Simulation summary

compound; space group; case; theory; result
FePS; P21/c, No. 14; -; DFT-r2SCAN; "cell length a 5.499 angstrom; b-axis lattice constant 5.489 angstrom; unit-cell edge length c 5.544 angstrom"
ordered Cd0.4Hg0.2Zn0.4Se; R3m, No. 160; substitutional Sb on the Se site (next to 3 Cd and 1 Zn), site fraction 1/20; DFT-r2SCAN; "cell length a 4.195 angstrom; unit-cell edge length c 52.55 angstrom; mean dopant-site bond length (CN = 4) 2.694 angstrom; per-atom volume change ΔV/V_0 0.932 %"